First-principles data

Task: estimate the r2SCAN result for an O atom (bonded to 1 Ga and 2 Zn; 3.46 Å from the defect) at interstitial H (charge -1; as a hydroxyl; nearest metals Zn at 2.5 Å, Ga at 2.6 Å, Ga at 2.6 Å, Zn at 2.7 Å and In at 3.0 Å) in InGaZnO4 (amorphous) (remark: such values missed their lab check; a learned potential made the glass; it may ionize in a larger cell; metals trap two of the electrons, and in HSE06 such forms are almost never as stable as charge +1; includes a lasting rearrangement of the glass; the sign means little, as η is near 1).
Answer: quadrupole coupling C_Q of ¹⁷O -2.74 MHz and field-gradient asymmetry η 0.93